compound, system, method, remark, result
non-crystalline GeS2, "one CO2 molecule, single-cell bottleneck, center-to-nearest-atom distance 2.53 Å in the pristine glass, closest approach 2.82 Å between O and S", transition-state theory on r²SCAN+rVV10, not checked against measurements; a learned potential made the glass; may hold only below about 10^5 Pa; uncertain by an order of magnitude or more; a real film may be far more permeable, "log_10 of the 25 °C dilute-gas permeability through that cell, expressed in mol s⁻¹ m⁻¹ Pa⁻¹ -20.8"
non-crystalline Na2Si2O5, one H2O molecule, transition-state theory on r²SCAN on r²SCAN+rVV10 geometries, "not checked against measurements; a learned potential made the glass; may hold only below about 10^-8 Pa; for the intact gas, which may also react with the glass; uncertain by an order of magnitude or more; a real film may be far more permeable; in some cells one of the path's saddles is unconfirmed, so the barrier may be too low, or a lower path may be missing", "decadic logarithm of the gas permeability coefficient in mol/(m s Pa), low-concentration limit, 25 °C, median of 5 model cells -22.7"
non-crystalline MgSiO3, one triplet O2 molecule, transition-state theory on PBE0-D3(BJ) on r²SCAN+rVV10 geometries, "not checked against measurements; a learned potential made the glass; the search can miss sites where the gas takes an electron or reacts; uncertain by an order of magnitude or more; a real film may be far more permeable; in some cells a lower path may be missing, or counted from a lower form of the glass, or the gas is partly an ion, which semilocal DFT favours", "decadic logarithm of the gas permeability coefficient in mol/(m s Pa), low-concentration limit, 25 °C, median of 5 model cells -65.8; decadic logarithm of the gas permeability coefficient in mol/(m s Pa), low-concentration limit, 200 °C, median of 5 model cells -47.2; decadic logarithm of the gas permeability coefficient in mol/(m s Pa), low-concentration limit, 400 °C, median of 5 model cells -37.8; decadic logarithm of the gas permeability coefficient in mol/(m s Pa), low-concentration limit, 900 °C, median of 5 model cells -28.1"
non-crystalline CaMgSi2O6, "one H2 molecule, at one cell's bottleneck, in a ring of 1 Ca, 2 Mg, 2 Si and 5 O atoms, centred 1.73 Å from the nearest atom of the undisturbed glass, closest contact H to O 1.81 Å", transition-state theory on r²SCAN+rVV10, not checked against measurements; a learned potential made the glass; uncertain by an order of magnitude or more; a real film may be far more permeable, "log_10 of the 25 °C dilute-gas permeability through that cell, expressed in mol s⁻¹ m⁻¹ Pa⁻¹ -39.7; log_10 of the 200 °C dilute-gas permeability through that cell, expressed in mol s⁻¹ m⁻¹ Pa⁻¹ -30.1; log_10 of the 400 °C dilute-gas permeability through that cell, expressed in mol s⁻¹ m⁻¹ Pa⁻¹ -25.3; log_10 of the 900 °C dilute-gas permeability through that cell, expressed in mol s⁻¹ m⁻¹ Pa⁻¹ -20.4"